First-principles data

## Pt3TeS3Se2 [P3m1], -1% biaxial strain in the (0001) plane
rev-vdW-DF2 results
N(E) within ~0.2 eV of E_F: 0.259 states/eV per atom
energy difference ΔE with respect to the unstrained lattice: 2.009 meV per atom
avg. in-plane stress (+ = tension): -1.720 GPa

## CsHI2 [I4/mcm], -0.5% uniaxial strain along [100]
LDA results
m_h* (harmonic average over directions): 0.692 m0
energy difference ΔE with respect to the unstrained lattice: 0.042 meV per atom
stress along the uniaxial loading direction (positive for tension): -0.061 GPa